First-principles data

Al6AsGa2N6P (Cm) by WC (remark: doubtful: it includes the strain energy of another functional's geometry) → mixing enthalpy with respect to Pm GaAl3N3As and Pm GaAl3N3P 2.009 meV/atom